First-principles data

Calculations on a surface O atom (bonded to Si, and to Al of the adsorbate; 1.3 Å below the adsorbate-free surface's top heavy atom) beside reacted AlMe2Cl (split into CH3AlCl (on O) and C2H6 (with CH3 from the slab, with no bond to the surface)) on α-cristobalite SiO2(101) surface with 4.9 OCH3 groups per nm² (coverage 0.61 per nm²) with PBEsol ΔSCF on r2SCAN+rVV10 geometries (remark: its lab check passed, but had no case like this; other products may be lower) yield an O 1s binding energy (referenced to the vacuum level of the adsorbate-free surface, calibrated to one measured line) of 535.75 eV and an O 1s chemical shift referenced to the substrate's own O 1s line of -1.11 eV. Calculations on the reaction TiCpCl3(g) + 17 AlH(CH3)2(g) → TiAl(s) + 13 Al(CH3)3(g) + 3 AlCl(g) + 7/2 H2(g) with CCSD(T) with measured sublimation enthalpies and rev-vdW-DF2's formation energy of the solid yield a ΔH_298K for the reaction of -4.76 eV. With r2SCAN on r2SCAN+rVV10 geometries, we obtain for a surface Ru atom (bonded to 9 Ru, and to P of the adsorbate; 0.1 Å above the adsorbate-free surface's top heavy atom) beside intact adsorbed PCl3 on bare Ru(0001) surface (coverage 0.99 per nm²) (remark: at best metastable, as a reacted form is lower) a net Bader charge of the ruthenium atom in the ground state of -0.16 e and a Bader atomic charge q(Ru) in the core-hole final state, hole charge counted of -0.45 e. With PBEsol ΔSCF on r2SCAN+rVV10 geometries, we obtain for a Cl atom (in ClP; bonded to P; accepting an H bond from O) of reacted PCl3 (split into ClP (on O) and 2 × Cl (on Zr)) on hydroxylated monoclinic ZrO2(-111), with 4.5 bridging OH per nm² (coverage 0.75 per nm²) (remark: not checked against measurements; other products may be lower) a Cl 2p3/2 BE shift (reference: Cl attached to P in PCl3 vapor) of -2.95 eV. With ωB97X-D3(BJ), we obtain for gaseous Cr(CO)4(NCMe) (name: (acetonitrile)tetracarbonylchromium) a largest C–Cr–N bond angle of 167 degrees. Calculations on V_O defect in amorphous InGaZnO4 generated with a cooling rate of 270 K/ps (168-atom sample no. 3) with HISS + transition-state theory with r2SCAN prefactors (remark: a learned potential made the glass; not checked against measurements; corrected for the glass's own relaxation) yield a log₁₀(D₀ / cm² s⁻¹) for charge state +2, 100–400 °C of -0.9. With DD-PBE0 + transition-state theory with r2SCAN prefactors, we obtain for H_i defect in amorphous In-Sn oxide, cation ratio In:Sn = 5:1 (mean over samples) (remark: a learned potential made the glass; the activation energy is too high, to judge by measurements on In-Ga-Zn oxides) a log10 of the defect diffusion coefficient in cm²/s at 100 °C, with the Fermi level at the CBM and trapping at charge -1 of -19.3, a log10 of the defect diffusion coefficient in cm²/s at 200 °C, with the Fermi level at the CBM and trapping at charge -1 of -15.6, a log10 of the defect diffusion coefficient in cm²/s at 300 °C, with the Fermi level at the CBM and trapping at charge -1 of -13.2 and a log10 of the defect diffusion coefficient in cm²/s at 400 °C, with the Fermi level at the CBM and trapping at charge -1 of -11.4. Calculations on the reaction SiHCl3* → SiHCl2* + Cl* on Si-terminated tetragonal MoSi2(112) precovered with 16.9 Si per nm² (1.24 nm² cell) with optB88-vdW//rev-vdW-DF2 (remark: the same calculation in rev-vdW-DF2 missed its lab check on clean surfaces' barriers; the layer has a lower arrangement that the search missed; the surface itself rearranges; counts from the reactant's rearranged layer; the top may be too high, as its layer is in a higher form than the reactant's) yield an apparent activation energy relative to the gas-phase reactant of 0.08 eV and a ΔE_TS relative to the clean surface (gas-phase reference for both) of -0.07 eV. Calculations on Ni_Ti at the unstable stacking fault along the 1/3[-12-10] slip path on (10-10) in Ti (P6_3/mmc, no. 194) with r²SCAN (remark: not checked against measurements; this method probably overstates the magnetism) yield a segregation energy at the site closest to the fault plane (negative = bound) of -0.055 eV and a segregation energy at the lowest-energy site near the fault (negative = bound) of -0.514 eV. With binary-encounter-Bethe (BEB) theory on G0W0 levels//ωB97X-D3(BJ), we obtain for gaseous GeEtCl3 (name: trichloro(ethyl)germane) (remark: not checked against measurements) a total cross section for ionization by electron impact at 12 eV of 0.114 Å², a total cross section for ionization by electron impact at 15 eV of 2.24 Å², a total cross section for ionization by electron impact at 20 eV of 6.86 Å², a total cross section for ionization by electron impact at 30 eV of 13.2 Å², a total cross section for ionization by electron impact at 50 eV of 18.2 Å² and a total cross section for ionization by electron impact at 70 eV of 18.9 Å². Calculations on gaseous RuOBr2 (name: dibromooxoruthenium) with binary-encounter-Bethe (BEB) theory on G0W0 levels//ωB97X-D3(BJ) (remark: not checked against measurements; a ground state's spin is unsure) yield an ionization rate constant K_iz for Maxwellian electrons at T_e = 2 eV of 4.6e-16 m³/s, an ionization rate constant K_iz for Maxwellian electrons at T_e = 3 eV of 3.8e-15 m³/s, an ionization rate constant K_iz for Maxwellian electrons at T_e = 5 eV of 2.3e-14 m³/s and an ionization rate constant K_iz for Maxwellian electrons at T_e = 10 eV of 1.1e-13 m³/s. With RPBE, we obtain for an O vacancy near the interface of HfO2/SiO2 on Si(001) (model 2) (0.5 Å into the Si from interface 1, the upper (001) face of Si against SiO2, total charge 0, reaction: Si-Si + H2O → Si-OH + H-Si) (remark: one path at one site in one model; not checked against measurements) an E_a (forward) of 1.56 eV, a reverse barrier of 1.43 eV and a reaction energy of 0.13 eV. Calculations on the H-O pair, with H interstitial and O substituting off-center for Ni, in NiSi (Pnma, no. 62) (MnP type structure, 96-site supercell, 2.68 Å apart, sharing no host neighbours, H beside 3 Ni and 1 Si, O beside 3 Si) with r²SCAN yield an O off-site displacement of 1.15 angstrom. Calculations on a surface Ru atom (bonded to 6 Al and 4 Ru, and to C and Co of the adsorbate; level with the adsorbate-free surface's top heavy atom) beside intact adsorbed dicobalt hexacarbonyl tert-butylacetylene on pristine RuAl (110) facet (coverage 1.00 per nm²) with r2SCAN on r2SCAN+rVV10 geometries (remark: partly dissociated, with a bond stretched by over 18%; at best metastable, as a reacted form is lower) yield a net Bader charge of the ruthenium atom in the ground state of -1.53 e and a Bader atomic charge q(Ru) in the core-hole final state, hole charge counted of -1.45 e. Calculations on an F atom (bonded to C; F-C 1.35 Å; one of 2 alike) of intact adsorbed hexafluorobutadiene on bare Cu(111) surface (coverage 1.14 per nm²) with PBEsol ΔSCF on r2SCAN+rVV10 geometries (remark: not checked against measurements) yield a ΔE_B(F 1s) + Φ(adsorbate-free surface), relative to gaseous C4F6 F bonded to C at 1.35 Å of -2.17 eV. Calculations on Hf-O bond scission in Hf(OSiH3)2(OH)-OSiH3 (Hf silicate cluster model) by aqueous HF in the presence of H3O⁺ (3 further explicit waters, etchant at 1 mol/L, its parts already together, a path on which the metal first binds the new group) with LC-ωPBE-D3(BJ)/SMD//B3LYP-D4 (remark: this method missed its lab check; includes the metal's uptake of water; the metal may hold too few waters; forms with a further bridge, which can be much lower, were left out) yield a ΔG of the reactant complex vs. separated reactants (25 °C) of -67.6 kJ/mol, a Gibbs free energy difference ΔG at 25 °C of transition state 1 (Hf-F formation accompanied by H transfer) with respect to the sum of the isolated reactants of -36.8 kJ/mol, a ΔG of the first intermediate (bond unbroken, new non-aqua ligand on the metal) vs. separated reactants at 25 °C of -83.0 kJ/mol, a G_rel of intermediate 2 after coordination of a new non-water ligand to the metal and before bond cleavage (25 °C, reference: separated reactants) of -90.5 kJ/mol, a relative Gibbs energy of TS3 (Hf-O scission, 25 °C, separated reactants = 0) of -65.7 kJ/mol and a ΔG(separated reactants → product complex) at 25 °C of -91.7 kJ/mol.